Formula; System; Functional; Remark; O 1s XPS peak position on a binding-energy scale zeroed at the adsorbate-free surface's vacuum level and calibrated with one measured line [eV]; O 1s core-level shift with respect to the substrate line [eV]; Initial-state contribution to the O 1s core-level shift relative to the substrate peak [eV]; O 1s final-state shift vs. the substrate line [eV]
α-cristobalite SiO2(101) surface with 2.4 OSi(CH3)3 and 2.4 OH groups per nm²; "O atom (in OH; bonded to H, and to Si of the surface; donating an H bond to O) of reacted H2O2 (split into CH4O (with CH3 from the slab, with no bond to the surface) and OH (on Si)), adsorbed at an areal density of 0.61/nm²"; r2SCAN ΔSCF on r2SCAN+rVV10 geometries; "its lab check passed, but had no case like this; one of several forms of this termination; other products may be lower"; 536.25; -1.02; -1.29; 0.27